Calculated properties

With r2SCAN+rVV10//rev-vdW-DF2, we obtain for the conversion of adsorbed N2H4 and adsorbed fluorine into adsorbed NH2NH and adsorbed HF on Mo(111) (remark: the same calculation in rev-vdW-DF2 missed its lab check; a lower minimum lies just before the saddle) an activation energy Ea (reference: reactants adsorbed separately) of 0.50 eV. Calculations on c-[CCH(O)CHCHCHCH]* + O* → c-[CCCH(O)CHCHCH]* + OH* on Ru(10-11) with RPBE//rev-vdW-DF2 yield an activation energy Ea (reference: reactants adsorbed separately) of 1.58 eV.